Calculated properties

formula  space group  system  functional  result
rutile germania (110) surface  -  15.7-Å-thick slab  r2SCAN+D3(BJ)-ATM  E_vac − E_CBM 5.92 eV
AgCu  -  (001)-oriented film, with a thickness of about 9 Å  r²SCAN  density of electronic states g(E) within roughly 0.2 eV on either side of the Fermi level 0.272 states/eV per atom
PtCoOSe (11-20) surface  R3m  4.6-Å-thick slab  GGA-PBEsol  workfunction 5.05 eV
1T-TiSe2  P-3m1  sheet, 1 layer  PBE+D3(BJ)  workfunction 5.29 eV